## amorphous HfO$_{2}$ with 6.7×10¹⁴ OH/cm², reaction CoCp(CO)2 → Co(C5H5)(CO)* + CO (CoCp(CO)2 = dicarbonyl(cyclopentadienyl)cobalt), cell footprint 1.19 nm²
r2SCAN+rVV10 results
remark: one patch of a glass that a learned potential made; other bonds change too
bond distance of the new Co-O bond in the final state: 1.95 Å